1. LaSCl (space group P21/c), (111) surface: r2SCAN+rVV10 surface energy 0.5 J/m2